Calculated properties

Q: What does HSE06 hybrid DFT give for CaBi2Ta2O9 (Cmc21)?
A: The net moment is 0.0 μB per atom.

Q: What does r2SCAN meta-GGA give for Ag₂Cu₂O₃ (I4₁/amd)?
A: The net moment is 0.0 μB per atom.

Q: What does r2SCAN+rVV10 give for 2H-silicon carbide (P6₃mc)?
A: The net moment is 0.0 μB per atom.

Task: estimate the r2SCAN meta-GGA result for AlCu₂La₂ (Immm).
Answer: net moment 0.0 μB per atom

Task: estimate the HSE06+D3 result for gallium(III) selenide (R3̄m).
Answer: net moment 0.0 μB per atom

Task: estimate the r2SCAN meta-GGA result for Ba₃GaO₅ (Pnma) (remark: the magnetic order is undecided).
Answer: net moment 0.1 μB per atom

Q: What does rev-vdW-DF2 give for galena (lead sulfide)?
A: The net moment is 0.0 μB per atom.

Q: What does r2SCAN meta-GGA give for Ba2AgTeO6 (I4/m)?
A: The net moment is 0.0 μB per atom.

Task: estimate the r2SCAN+U result for Mg₂O₃V (P3̄m1).
Answer: net moment 0.0 μB per atom

Q: What does r2SCAN meta-GGA give for In₅Mg₇ (Cmmm)?
A: The net moment is 0.0 μB per atom.

Q: What does r2SCAN meta-GGA give for CrO₆PdTi (P4₂nm) (remark: the magnetic order is undecided)?
A: The net moment is 0.0 μB per atom.

Q: What does r2SCAN meta-GGA give for Zr8C3N4 (C2/m)?
A: The net moment is 0.0 μB per atom.

Task: estimate the r2SCAN+D4 result for HgP4 (P-3m1).
Answer: net moment 0.0 μB per atom

Task: estimate the r2SCAN+U result for CaLa₄Mo₂O₁₂ (P1̄).
Answer: net moment 0.0 μB per atom

Task: estimate the r2SCAN meta-GGA result for LiPb₄Pt (I4/mcm).
Answer: net moment 0.0 μB per atom

Q: What does r2SCAN meta-GGA give for Hf₂InNb (Cmcm)?
A: The net moment is 0.0 μB per atom.

Task: estimate the r2SCAN+rVV10 result for pyrochlore La2Hf2O7 (Fd-3m).
Answer: net moment 0.0 μB per atom

Q: What does r2SCAN meta-GGA give for ScPdBC (P4/nmm)?
A: The net moment is 0.0 μB per atom.

Q: What does HSE06 hybrid DFT give for AgCd₂GaS₄ (Pmn2₁)?
A: The net moment is 0.0 μB per atom.

Q: What does r2SCAN meta-GGA give for As₂Li₈Te (R3̄m)?
A: The net moment is 0.0 μB per atom.

Task: estimate the r2SCAN+U result for double perovskite Ca₂MnO₆Re (P2₁/c) (remark: the magnetic order is undecided).
Answer: net moment 0.4 μB per atom

Q: What does r2SCAN meta-GGA give for Be₃Ti₅ (P4/mmm)?
A: The net moment is 0.0 μB per atom.

Task: estimate the r2SCAN meta-GGA result for SmSnZr (I4/mmm) (remark: 4f moments left out).
Answer: net moment 0.6 μB per atom

Q: What does r2SCAN meta-GGA give for Ba₃In (P6₃/m) (remark: the magnetic order is undecided)?
A: The net moment is 0.0 μB per atom.

Q: What does r2SCAN+rVV10 give for lithium orthoantimonate (P2/c)?
A: The net moment is 0.0 μB per atom.

Task: estimate the r2SCAN+rVV10 result for AgAlCdHgS₄ (I4̄).
Answer: net moment 0.0 μB per atom

Q: What does HSE06 hybrid DFT give for B₂HgO₆Sn (R3̄)?
A: The net moment is 0.0 μB per atom.

Task: estimate the r2SCAN+rVV10 result for silicon oxide phosphate (R3̄).
Answer: net moment 0.0 μB per atom

Q: What does rev-vdW-DF2 give for 1T-titanium diselenide (P3̄m1)?
A: The net moment is 0.0 μB per atom.

Task: estimate the r2SCAN meta-GGA result for Gd2Mo4O15 (P-1) (remark: the magnetic order is undecided).
Answer: net moment 0.0 μB per atom

Task: estimate the r2SCAN meta-GGA result for AsGd₂O₅ (P1̄) (remark: the magnetic order is undecided).
Answer: net moment 0.0 μB per atom

Q: What does r2SCAN0 give for petzite Ag₃AuTe₂?
A: The net moment is 0.0 μB per atom.